Computed values

Q: What does r2SCAN meta-GGA give for HfZrAu (I4mm)?
A: The net spin moment is 0.0 μ_B/atom.

Q: What does G0W0@r2SCAN give for BaLaON (Cc)?
A: The smallest vertical quasi-particle gap at the G₀W₀ level with an r²SCAN reference is 2.29 eV and the energy of the minimum direct gap above Eg in r²SCAN-based G₀W₀ is 0.06 eV.

Task: estimate the HSE06 hybrid DFT result for BiTe₂Br₄ (P-1).
Answer: theoretical minimum direct energy gap 1.42 eV

Task: estimate the r2SCAN meta-GGA result for Li₃Tl (Fm-3m).
Answer: ρ_calc 5.08 g/cm^3, E_hull (compound itself excluded from the hull) -7 meV per atom and DOS at the Fermi level 0.36 per eV per atom

Task: estimate the r2SCAN meta-GGA result for Ti₅C₂N₃ (R-3m).
Answer: ΔHf -1.6 eV per atom

Task: estimate the r2SCAN+rVV10 result for SbTeCl (P3m1).
Answer: ΔHf -0.6 eV per atom

Task: estimate the r2SCAN meta-GGA result for Ca2AuN (Cmcm).
Answer: ΔHf -0.9 eV per atom

Q: What does isotropic Eliashberg theory in PBEsol give for CaRuB (P4/nmm)?
A: The isotropic Eliashberg Tc is 0.0 K.

Task: estimate the DFT (PBEsol) result for AcPdBi (P6₃mc).
Answer: net spin moment 0.0 μ_B/atom

Task: estimate the r2SCAN meta-GGA result for Ga2O3 (Ia-3).
Answer: net spin moment 0.0 μ_B/atom

Task: estimate the HSE06+D3 result for RbCa₂InCl₆ (P2₁/m).
Answer: volume 28 Å^3/atom

Q: What does r2SCAN+rVV10 give for NH3BH3 (Pmn21)?
A: The theoretical minimum direct energy gap is 6.67 eV.

Task: estimate the r2SCAN+D4 with independent particles and HSE06's gap result for W₂O₅Cl₂ (Cmm2).
Answer: spread in the absorption edge across light polarizations 1.16 eV

Task: estimate the LDA against the same mixture result for LaNiAl4 (Cmcm) (compare: mixture).
Answer: formation energy with respect to competing phases (LDA) 6 meV per atom

Task: estimate the r2SCAN+rVV10 result for Lu₃AgSiSe₇ (P6₃).
Answer: volume 22 Å^3/atom

Task: estimate the PBEsol, from the optical spectrum result for SrIrGe3 (I4mm) (wavelength: 532, thickness: 10).
Answer: plasma frequency of the Drude term 4.06 eV